First-principles data

Crystal & Symmetry & System & Functional & Remark & Specific surface energy [J/m2] & experiment \\
\hline
CaAgAsO4 & I-4 & (100) surface, 5.6 Å film & MACE-MPA-0 (machine-learned potential) & - & 0.35 & - \\
Cl1 O3 Sc1 Sr2 & P4/nmm, #129 & (100) face, 10.2 Å slab & MACE-MPA-0 (machine-learned potential) & - & 0.70 & - \\
Pb4GeTe5 & I4 & (110) surface, 14.2 Å film & PET-OMat-S (machine-learned potential) & - & 0.21 & - \\
ScAsTe & Pnma & (010) surface, 7.8 Å film & DFT-PBEsol & - & 1.04 & - \\
Mg4Pd2GaAl & P-6m2 & (11-20) surface, 6.6 Å film & DFT-HSE06 & doubtful: it includes the strain energy of another functional's geometry & 1.11 & - \\
Cu4 Pt3 & I4/mmm, #139 & (001) face, 12.1 Å slab & MEAM (force field) & - & 2.05 & - \\
Au2 Cu13 & P-1, #2 & (010) face, 10.8 Å slab & DFT-r2SCAN & - & 1.60 & - \\
MgAl2B6 & P6/mmm & (10-10) surface, 13.6 Å film & DFT-r2SCAN & - & 2.81 & - \\
Au6 Ba2 Sr1 & P6/mmm, #191 & (10-10) face, 7.1 Å slab & PET-OMAD-S (machine-learned potential) & - & 0.72 & - \\
ordered Ta0.2Nb0.8Mn & P4/mmm, #123 & (101) face, 11.9 Å slab & DFT-HSE06 & doubtful: it includes the strain energy of another functional's geometry & 3.65 & - \\
B1 Co2 Ni1 & I-4, #82 & (110) face, 11.8 Å slab & DFT-r2SCAN & doubtful: the cells may differ in a second way, such as a distortion that only some of them made, so their differences needn't come from the stated change & 2.30 & - \\
Ba2MgS2I2 & I4/mmm & (100) surface, 9.9 Å film & DFT-r2SCAN & - & 0.43 & - \\
C1 Hf1 N3 Zr3 & P4mm, #99 & (110) face, 9.1 Å slab & DFT-PBEsol & - & 1.65 & - \\
orthorhombic CaVO3 & - & (100) face, 5.3 Å slab & DFT-HSE06 & doubtful: it includes the strain energy of another functional's geometry & 0.91 & - \\
Li2BaSiTe4 & I-42m & (100) surface, 11.2 Å film & SOGGA & doubtful: it includes the strain energy of another functional's geometry & 0.35 & - \\
rutile HfO2 & - & (001) face, 9.6 Å slab & DFT-r2SCAN & - & 2.02 & - \\
SrCa5Zn4 & P4/mmm & (101) surface, 10.8 Å film & DFT-HSE06 & doubtful: it includes the strain energy of another functional's geometry & 0.70 & - \\
Cd4ZnS4Te & I-4m2 & (100) surface, 8.3 Å film & BEEF-vdW & doubtful: it includes the strain energy of another functional's geometry & 0.34 & - \\
hexagonal close-packed Al & - & (10-11) face, 19.6 Å slab & BLYP & doubtful: it includes the strain energy of another functional's geometry & 0.34 & Al (Fm-3m): mean surface energy = 0.98 J/m² (solid-vapor surface) \\
Cr1 Fe2 V1 & F-43m, #216 & (110) face, 4.0 Å slab & AM05 & doubtful: it includes the strain energy of another functional's geometry & 3.14 & - \\
As1 Mo1 P1 & Cmc21, #36 & (010) face, 17.2 Å slab & DFT-r2SCAN & - & 1.07 & - \\
Cu2ZnBr4 & I-42m & (101) surface, 14.9 Å film & MACE-MPA-0 (machine-learned potential) & - & 0.04 & - \\
ordered In0.2Ga0.8P & R3m, #160 & (11-20) face, 5.9 Å slab & r2SCAN+D3(BJ)-ATM & doubtful: it includes the strain energy of another functional's geometry & 0.99 & - \\
InGa3AlP5 & Cm & (010) surface, 3.9 Å film & PET-OMat-S (machine-learned potential) & - & 0.57 & - \\